Simulation summary

- VNbO4 in P-421m, (100) surface, 9.4 Å film: DFT (PBEsol) workfunction 5.25 eV
- L12 Cu3Au in Pm-3m, #221, (111) face, 4.4 Å film: DFT (PBE) workfunction 4.74 eV
- NiTi, film, in (010) orientation,, about 10 Å thick, with Pt for the outermost Ni: rev-vdW-DF2 workfunction 4.90 eV
- CuAl, (110) film, about 10 Å thick, with Bi for the outermost Al: DFT (PBEsol) workfunction 3.45 eV
- CoNiGeSi in Pmn21, (010) surface, 16.0 Å film: DFT (PBEsol) workfunction 4.76 eV
- tantalum phosphide in I4_1md, #109, (110) face, 8.3 Å film: DFT (PBE) workfunction 4.00 eV
- TiPtSe3Te in Cm, #8, 2D sheet, 4 layers: PBE+D3(BJ) (remark: doubtful) workfunction 4.51 eV
- CdIn2 in C2/m, #12, (001) face, 22.8 Å film: DFT (PBE) workfunction 3.94 eV
- NiAl5 in Cmmm, (100) surface, 7.8 Å film: DFT (PBE) workfunction 4.43 eV
- MgZn3O4 in R-3m, #166, (11-20) face, 4.6 Å film: DFT (r2SCAN) workfunction 4.84 eV
- HfZrTiSe6 in P312, sheet, 2 layers: DFT (LDA) workfunction 5.56 eV
- OsGa3 in P4_2/mnm, #136, (001) face, 10.1 Å film: DFT (r2SCAN) workfunction 4.73 eV
- rhenium ditelluride in Pa-3, #205, (110) face, 4.6 Å film: DFT (PBE) workfunction 4.37 eV
- rock-salt hafnium nitride, (110) face, 9.6 Å film: DFT (PBE) workfunction 3.62 eV [measured: HfN (Fm-3m): work function = 3.7 eV]
- tin carbide in Pnnm, #58, (001) face, 7.1 Å film: PW91 workfunction 4.53 eV
- titanium monosilicide, film, in (100) orientation,, about 7 Å thick, with Zr for the outermost Ti: DFT (PBEsol) workfunction 3.64 eV